Simulation summary

UN2 (Fm-3m) by r2SCAN meta-GGA -> formation enthalpy -1.6 eV/atom
intermetallic WAl5 (P6_322) by OFR2 -> DOS near E_F (about ±0.4 eV) 0.192 states/eV per atom